formula	symmetry	case	theory	remark	principal ¹⁷⁷Hf hyperfine value (smallest in size) [MHz]	principal ¹⁷⁷Hf hyperfine value (middle in size) [MHz]	principal ¹⁷⁷Hf hyperfine value (largest in size) [MHz]
monoclinic HfO2	P21/c	Pb on Hf's site, charge +1, spin 1/2, about C1 symmetry, nucleus: Hf with 7 O at 2.04 to 2.22 Å, 2.17 Å from the atom with the most spin	hybrid DFT (HSE06)	the isotropic part lacks core polarization	-15.0	-15.8	-17.5